At the HSE06 level, the (110) surface of RbCdGeAs2 (P-1) (12.5 Å film) shows an ionization potential of 3.99 eV.